DFT results

compound; system; theory; remark; result
H interstitial near the Al2O3–Ge(001) interface; 3.9 Å into the Ge from interface 1, the upper (001) face of Ge against Al2O3, bonded to 2 Ge at charge +1, bonded to 1 Ge at charge -1, Fermi level at the VBM of Ge, against H2 molecules; DFT-HSE06; "one site in one model; not checked against measurements"; "formation energy (charge +1) 1.19 eV; formation energy (charge 0) 1.59 eV; formation energy (charge -1) 1.88 eV"
SiH2CH3 adsorbed on Si-terminated IrSi(011) (axes b < a < c) precovered with 4.4 PF3 per nm²; supercell area of 1.57 nm²; r²SCAN+rVV10//rev-vdW-DF2; the same calculation in rev-vdW-DF2 missed its lab check on clean surfaces; "formation energy (against CH4(g), SiH4(g) and H2(g)) -0.64 eV; change in adsorption energy from the clean surface (positive if weaker) 0.95 eV"